First-principles data

According to r2SCAN-D4//ωB97X-D3(BJ), the gas-phase dissociative ionization e⁻ + HfCl2(NH2)2 → HfCl(NH2)2⁺ + Cl + 2 e⁻ (remark: not checked against measurements) has a thermochemical threshold at 0 K of 11.83 eV.
At the PBE0-D3(BJ)//ωB97X-D3(BJ) level, dissociative ionization of gaseous TiCl4(AsH3) by electron impact to give TiCl4 + AsH3⁺ + 2 e⁻ (remark: not checked against measurements) shows a thermochemical threshold at 0 K of 9.81 eV.
According to r2SCAN-D4//ωB97X-D3(BJ), the gas-phase dissociative electron attachment e⁻ + tBuF → CH3CF(CH2)CH3⁻ (as loosely held pieces) + H (parent molecule: tert-butyl fluoride) (remark: not checked against measurements) has a thermochemical threshold at 0 K of 2.49 eV.
At the PBE0-D3(BJ)//ωB97X-D3(BJ) level, dissociative ionization of gaseous GeCl2I into GeCl2 + I⁺ + 2 e⁻ by electron impact (remark: not checked against measurements) shows a thermochemical threshold at 0 K of 11.30 eV.